| Compound | Space group | System | Method | Remark | ΔE$_{sub}$ [eV] |
|---|---|---|---|---|---|
| monoclinic Zn$_{6}$S$_{2}$Se$_{3}$Te | Cm, no. 8 | bromine incorporated on the selenium sublattice (Br$_\text{Se}$) (site 2 of 3), 1/9 substitution | LDA | doubtful: it includes the strain energy of another functional's geometry | 1.3 |
| monoclinic Ba$_{2}$BiTaO$_{6}$ | C2/m, no. 12 | lithium incorporated on the bismuth sublattice (Li$_\text{Bi}$), 1/4 substitution | r2SCAN+rVV10 | - | -0.3 |
| monoclinic Y$_{3}$Zn$_{4}$Al$_{7}$ | C2/m, no. 12 | mercury incorporated on the zinc sublattice (Hg$_\text{Zn}$) (9-fold site), 1/12 substitution | r2SCAN | - | 0.3 |
| Nb2Mo2S3Se5 | P3m1 | Cr substituting for Nb (site 2 of 2), 1 in 6 | HSE06 | doubtful: it includes the strain energy of another functional's geometry | 1.0 |